r²SCAN run on Al5Pd3Mg2 [#36] finished: states at the Fermi level per eV per atom of its element (Pd 4d) = 0.14, states at the Fermi level per eV per atom of its element (Al 3p) = 0.35